DFT results

Calculations on a freestanding sheet of SnCuO2 [P4mm, no. 99] (2 layers thick) with PBE+D3(BJ) (remark: doubtful) yield a density of electronic states g(E) within roughly 0.2 eV on either side of the Fermi level of 0.310 states/eV per atom. Calculations on C49 TiSi2 [Cmcm, no. 63] with PBE yield a density of electronic states g(E) within roughly 0.2 eV on either side of the Fermi level of 0.271 states/eV per atom. Calculations on the (11-20) surface of CdSiN2 [R3m] (9.5 Å film) with WC yield an electron affinity (EA) of 4.75 eV. With PBEsol, we obtain for Sn at the Al position in AlGaNAs [R3m, no. 160] (1 of 7 replaced) a density of electronic states g(E) within roughly 0.4 eV on either side of the Fermi level of 0.105 states/eV per atom. Calculations on the (11-20) surface of ZnMgSSe [P3m1, no. 156] (film thickness 10.1 Å) with PBE yield a mean NN distance of 2.382 Å, a film thickness measured between the outermost atomic centers of 8.462 Å and a smallest interatomic separation of 2.260 Å. Calculations on Nb substituting for W in WTaTe4 [P-6m2] (1 in 4) with rev-vdW-DF2 yield an a-axis length of 3.623 Å, a cell parameter along the c axis of 13.83 Å, an average distance from the dopant site to its 6 nearest neighbors of 2.788 Å and a ΔV_atom/V_atom of 0.001 %. Calculations on Pb2MgMoO6 [I4/m] with PBE yield a m_e* of 1.01 m₀. Calculations on the (11-20) surface of InGaPAs [R3m] (10.4 Å film) with PBE yield an ionization potential of 5.07 eV. Calculations on Al3GaSc2N6 [C2/m, no. 12] with PBEsol (remark: doubtful: it includes the strain energy of another functional's geometry) yield an E_form of -1.26 eV per atom. With WC, we obtain for L12 Pt3Pd a compression modulus of 264 GPa. Calculations on the (10-10) surface of TaNbC2 [R-3m] (5.5 Å film) with PBE yield a work function φ of 4.15 eV. With HSE06@PBE, we obtain for the (010) surface of SiGeO4 [Cmmm, no. 65] (film thickness 12.4 Å) an electron affinity (EA) of 5.28 eV.